Computed values

Compound  Space group  Functional  P–neighbour distance averaged over the 2 closest atoms [angstrom]
InBAsP  No. 24  DFT-PBE  2.058